First-principles data

formula; space group; system; functional; result; observed
InLi4O6Sb; C2, No. 5; -; DFT-r2SCAN; volume 10.0 Å³/atom; -
Ba3P14; P-3m1, No. 164; -; DFT-HSE06; calculated bandgap energy 1.73 eV; -
Y2CuO4; Cmce; -; DFT-r2SCAN; "ρ 5.80 g/cc; energy relative to the most stable decomposition products 17 meV/atom; atomization energy per atom 6.32 eV atom⁻¹"; -
ErOF; P4/nmm; -; DFT-r2SCAN; "ρ 10.02 g/cc; energy relative to the most stable decomposition products 115 meV/atom"; ErOF (phase not stated): density = 8.65 g/cm³
BiHgK; Pnma, No. 62; -; DFT (LDA); "ρ 8.22 g/cc; Fermi-level density of states 0.07 per eV per atom"; -
CsHfLuO4; P-1, No. 2; -; DFT-r2SCAN; total magnetic moment per atom 0.00 Bohr magnetons per atom; -
Co2Sc; P63/mmc, No. 194; -; DFT-r2SCAN; magnetisation μ_0M computed with the r²SCAN functional 0.69 T; -
Ca3Mn4O11Sc2; Cm, No. 8; -; r2SCAN+U; enthalpy of formation -2.83 eV atom⁻¹; -
LiLuSn; F-43m, No. 216; spin-paired calculation; DFT-r2SCAN; enthalpy of formation -0.44 eV atom⁻¹; -
Cl12Fe3Rb4; R-3m, No. 166; -; r2SCAN+U+rVV10 fit to orders, mean field; MFA antiferromagnetic transition temperature T_N by energy-mapping analysis 266 K; -
FeMnPt2; P4/mmm, No. 123; -; DFT-PBE; volume 14.3 Å³/atom; -
KLaS4Si; P21, No. 4; -; DFT-r2SCAN; incompressibility 22 GPa; -